r2SCAN meta-GGA gives Zr2HfTaC2N2 (C2/m) a mean Zr–neighbor distance (6 nearest neighbors) of 2.314 Å.
r²SCAN+D3(BJ) predicts that Hf3ZrS8 (Cm) has a mean Zr–neighbor distance (6 nearest neighbors) of 2.558 Å and a mean Hf–neighbor distance (6 nearest neighbors) of 2.536 Å.
r²SCAN+rVV10 gives Ti2ZrMoSe7Te (Pm) a mean Zr–neighbor distance (6 nearest neighbors) of 2.681 Å and a mean Mo–neighbor distance (6 nearest neighbors) of 2.580 Å.
r²SCAN+D3(BJ) gives Hf3Zr2S6Se4 (Cm) a mean Zr–neighbor distance (6 nearest neighbors) of 2.622 Å.
HSE06+D3 gives HfZrTiPtS8 (P2/m) a mean Zr–neighbor distance (6 nearest neighbors) of 2.532 Å and a mean Hf–neighbor distance (6 nearest neighbors) of 2.514 Å.